DFT results

formula, case, theory, remark, result
Co substituting for Al at the coincidence interface of NiAl(110) with Ta-terminated WC-type TaN(0001), "one solute atom per 1.51 nm², matched at 13:20 surface cells, rotated by 16.1°, TaN strained by 1.5% and -0.6%", DFT-r2SCAN, "this method missed its lab check; an idealized interface, with no sites tried inside the TaN; the host has moments that may be an artifact; its electronic state is unsure; the conductor would break within itself first", Rice-Wang change in the work of separation per solute atom (negative if embrittling) (solute on the TaN fracture surface) 1.95 eV; change in the work of separation per area (solute on the TaN fracture surface) 0.21 J/m²
Σ3 (112)[1-10] symmetric tilt CSL boundary in CsCl-type RhAl with Al substituted by Co, one solute per 0.87 nm² of boundary area, DFT-r2SCAN, not checked against measurements, Rice-Wang change in the work of separation per solute atom (negative if embrittling) (solute at its most stable site on either fracture surface) 0.43 eV; change in the work of separation per area (solute at its most stable site on either fracture surface) 0.08 J/m²; free-surface segregation energy from a substitutional site in bulk RhAl (negative if bound) (solute at its most stable site on either fracture surface) 0.21 eV
aluminum at the coherent Ir(111)//Ru(0001) interphase boundary, "1 solute per 0.77 nm², 1:1 surface unit cell match, twist angle 0°, Ru strain 0.5% and 0.5%", DFT-r2SCAN, "this method missed its lab check; an idealized interface, with no sites tried inside the Ru; the conductor would break within itself first", Rice-Wang change in the work of separation per solute atom (negative if embrittling) (solute on the Ir fracture surface) -0.41 eV; change in the work of separation per area (solute on the Ir fracture surface) -0.09 J/m²
magnesium substituted for aluminum at the symmetrical Σ11 (113)[1-10] tilt boundary in Al3Sc with the L1_2 structure, one solute per 1.11 nm² of boundary area, DFT-r2SCAN, not checked against measurements, Rice-Wang change in the work of separation per solute atom (negative if embrittling) (solute left where the cleavage finds it) 0.39 eV; change in the work of separation per area (solute left where the cleavage finds it) 0.06 J/m²; free-surface segregation energy from a substitutional site in bulk Al3Sc (negative if bound) (solute left where the cleavage finds it) 0.23 eV
Mg at the coherent Cu(111)/bilayer h-BN interface, "1 solute per 0.66 nm², 1:1 surface unit cell match, twist angle 0°, BN strain 0.7% and 0.7%", r2SCAN+rVV10, "the same calculation in r2SCAN missed its lab check; an idealized interface, with no sites tried inside the BN", Rice-Wang change in the work of separation per solute atom (negative if embrittling) (solute on the Cu fracture surface) -0.16 eV; change in the work of separation per area (solute on the Cu fracture surface) -0.04 J/m²
germanium at the Σ9 (221)[1-10] symmetric tilt grain boundary in bcc molybdenum, one solute per 0.89 nm² of boundary area, DFT-r2SCAN, only its sign was checked against measurements, Rice-Wang change in the work of separation per solute atom (negative if embrittling) (solute at its most stable site on either fracture surface) -0.84 eV; change in the work of separation per area (solute at its most stable site on either fracture surface) -0.15 J/m²
Mo at the Rh(111)/3C-SiC(111) coincidence interface with Si-terminated SiC, "1 solute per 0.75 nm², 4:3 surface unit cell match, twist angle 30°, SiC strain 0.7% and 0.7%", DFT-r2SCAN, "this method missed its lab check; an idealized interface, with no sites tried inside the SiC; the conductor would break within itself first; includes a transfer of charge that parted faces wouldn't have", Rice-Wang change in the work of separation per solute atom (negative if embrittling) (solute on the SiC fracture surface) 2.36 eV; change in the work of separation per area (solute on the SiC fracture surface) 0.50 J/m²
Pd at the Σ27(115)[1-10] STGB in fcc Cu, one solute per 1.00 nm² of boundary area, RPBE, only its sign in r2SCAN was checked against measurements, Rice-Wang change in the work of separation per solute atom (negative if embrittling) (solute at its most stable site on either fracture surface) 0.07 eV
aluminum at the coincidence-lattice interface between the (111) face of Ir and the (001) face of TiN, "1 solute per 1.02 nm², 16:11 surface unit cell match, twist angle 4.3°, TiN strain 3.6% and 0.3%", DFT-PBEsol, "the same calculation in r2SCAN missed its lab check; an idealized interface, with no sites tried inside the TiN", Rice-Wang change in the work of separation per solute atom (negative if embrittling) (solute on the TiN fracture surface) 2.68 eV
Sb at the Mo(110)/β-Si3N4(0001) coincidence interface, "1 solute per 1.05 nm², 15:2 surface unit cell match, twist angle 19.5°, Si3N4 strain 3.6% and 1.5%", RPBE, "the same calculation in r2SCAN missed its lab check; an idealized interface, with no sites tried inside the Si3N4; the fracture surfaces are metastable; the parted face has a broken bond, near which the guest sits; includes a transfer of charge that parted faces wouldn't have", Rice-Wang change in the work of separation per solute atom (negative if embrittling) (solute on the Si3N4 fracture surface) -1.22 eV
Mg_Cu substitutional defect at the coincidence interface of θ-CuAl2(001) terminated by Al and two graphene layers, "one solute atom in 1.08 nm², cells matched 3:20 at the surfaces, in-plane twist 15°, graphene strains 3.5% and -0.4%", rev-vdW-DF2, "the same calculation in r2SCAN missed its lab check; an idealized interface, with no sites tried inside the graphene; a lower, rearranged form isn't counted; may depend strongly on the coverage; a lower, rearranged form on a fracture surface isn't counted", Rice-Wang change in the work of separation per solute atom (negative if embrittling) (solute on the CuAl2 fracture surface) -0.01 eV
ruthenium substituting for cobalt at the Σ5 (310)[001] symmetric tilt grain boundary in fluorite CoSi2, one solute per 0.89 nm² of boundary area, DFT-PBEsol, not checked against measurements; the fracture surfaces are metastable, Rice-Wang change in the work of separation per solute atom (negative if embrittling) (solute at its most stable site on either fracture surface) -0.81 eV
Si substituting for Ni at the metastable form of the coincidence interface of NiAl(110) with N-terminated wurtzite AlN(000-1), "one solute atom per 0.93 nm², matched at 8:11 surface cells, rotated by 12.4°, AlN strained by 3.7% and -2.7%", DFT-r2SCAN, "this method missed its lab check; an idealized interface, with no sites tried inside the AlN; the clean interface may be only metastable; the conductor would break within itself first; the fracture surfaces are metastable", Rice-Wang change in the work of separation per solute atom (negative if embrittling) (solute on the NiAl fracture surface) -0.70 eV; change in the work of separation per area (solute on the NiAl fracture surface) -0.12 J/m²
P on the Mo site at the tetragonal MoSi2(110)/TiN(001) coincidence interface, "1 solute per 1.06 nm², 6:12 surface unit cell match, twist angle 1.7°, TiN strain 2.7% and -3.8%", RPBE, "the same calculation in r2SCAN missed its lab check; an idealized interface, with no sites tried inside the TiN", Rice-Wang change in the work of separation per solute atom (negative if embrittling) (solute on the MoSi2 fracture surface) -1.81 eV
Mn incorporated on an interfacial Sc lattice site in a commensurate Al3Sc(111)/Ti(0001) heterostructure, "1 solute per 0.87 nm², 1:4 surface unit cell match, twist angle 0°, Ti strain -1.6% and -1.6%", DFT-r2SCAN, "this method missed its lab check; an idealized interface, with no sites tried inside the Ti; the conductor would break within itself first", Rice-Wang change in the work of separation per solute atom (negative if embrittling) (solute on the Ti fracture surface) 2.10 eV; change in the work of separation per area (solute on the Ti fracture surface) 0.39 J/m²
gold at the coincidence-lattice interface of copper (111) with the oxygen-terminated (0001) face of α-quartz SiO2, "1 solute per 0.66 nm², 4:1 surface unit cell match, twist angle 0°, SiO2 strain 2.8% and 2.8%", DFT-r2SCAN, "this method missed its lab check; an idealized interface, with no sites tried inside the SiO2; the conductor would break within itself first; the bare oxygen-rich face may have a lower form", Rice-Wang change in the work of separation per solute atom (negative if embrittling) (solute on the Cu fracture surface) -0.43 eV; change in the work of separation per area (solute on the Cu fracture surface) -0.10 J/m²
Mn substituting for Al at the coincidence interface of NiAl(110) with Si-terminated 3C-SiC(111), "one solute atom per 1.16 nm², matched at 10:14 surface cells, rotated by 10.9°, SiC strained by 1.4% and -0.6%", DFT-r2SCAN, "this method missed its lab check; an idealized interface, with no sites tried inside the SiC; may not be fully relaxed", Rice-Wang change in the work of separation per solute atom (negative if embrittling) (solute on the NiAl fracture surface) 0.24 eV; change in the work of separation per area (solute on the NiAl fracture surface) 0.03 J/m²
Si at the coincidence interface of Ru(0001) with Ti(0001), "one solute atom per 1.01 nm², matched at 16:13 surface cells, rotated by 13.9°, Ti strained by 2.2% and 2.2%", DFT-PBEsol, "the same calculation in r2SCAN missed its lab check; an idealized interface, with no sites tried inside the Ti; a lower structure may exist; the conductor would break within itself first", Rice-Wang change in the work of separation per solute atom (negative if embrittling) (solute on the Ti fracture surface) 0.54 eV
Cu substituting for Ni at the coincidence interface of NiAl(110) with two sheets of graphene, "one solute atom in 1.04 nm², cells matched 9:20 at the surfaces, in-plane twist 30°, graphene strains 0.8% and -1.2%", RPBE+D4, "the same calculation in r2SCAN missed its lab check; an idealized interface, with no sites tried inside the graphene", Rice-Wang change in the work of separation per solute atom (negative if embrittling) (solute on the NiAl fracture surface) 0.02 eV
N at the coincidence interface of Ir(111) with β-Si3N4(0001), "one solute atom per 1.60 nm², matched at 25:3 surface cells, rotated by 30°, Si3N4 strained by 3.2% and 3.2%", RPBE, "the same calculation in r2SCAN missed its lab check; an idealized interface, with no sites tried inside the Si3N4; may include a gain of the host's own; the fracture surfaces are metastable", Rice-Wang change in the work of separation per solute atom (negative if embrittling) (solute on the Ir fracture surface) -0.38 eV
P substituting for Si at the coincidence interface of tetragonal MoSi2(110) with Ti(0001), "one solute atom per 0.71 nm², matched at 4:9 surface cells, rotated by 0.1°, Ti strained by 2.8% and 2.5%", DFT-PBEsol, "the same calculation in r2SCAN missed its lab check; an idealized interface, with no sites tried inside the Ti; a lower structure may exist; a lower, rearranged form isn't counted; the conductor would break within itself first", Rice-Wang change in the work of separation per solute atom (negative if embrittling) (solute on the Ti fracture surface) -0.03 eV
interstitial C at the Si-terminated CoSi2(111)/N-terminated WC-type TaN(0001) coincidence interface, "1 solute per 0.86 nm², 7:12 surface unit cell match, twist angle 10.9°, TaN strain -2.2% and -2.2%", RPBE, "the same calculation in r2SCAN missed its lab check; an idealized interface, with no sites tried inside the TaN; it's nearly two separate defects in one place; a lower structure may exist; the clean interface may be only metastable; a lower, rearranged form isn't counted; the conductor would break within itself first; the fracture surfaces are metastable", Rice-Wang change in the work of separation per solute atom (negative if embrittling) (solute on the CoSi2 fracture surface) 1.36 eV
Sb at the Mo(110)/α-Al2O3(0001) coincidence interface with Al-terminated α-Al2O3, "1 solute per 0.77 nm², 11:4 surface unit cell match, twist angle 7.1°, Al2O3 strain 2.4% and -3.9%", DFT-r2SCAN, "this method missed its lab check; an idealized interface, with no sites tried inside the Al2O3; the cell's two interfaces act on each other across the thin layer", Rice-Wang change in the work of separation per solute atom (negative if embrittling) (solute on the Mo fracture surface) -2.45 eV; change in the work of separation per area (solute on the Mo fracture surface) -0.51 J/m²
Zn substituting for Ni at the (011) twin boundary in MnP-type NiSi, one solute atom per 0.66 nm², DFT-r2SCAN, not checked against measurements, Rice-Wang change in the work of separation per solute atom (negative if embrittling) (solute at its most stable site on either fracture surface) -0.67 eV; change in the work of separation per area (solute at its most stable site on either fracture surface) -0.16 J/m²; free-surface segregation energy from a substitutional site in bulk NiSi (negative if bound) (solute at its most stable site on either fracture surface) -1.26 eV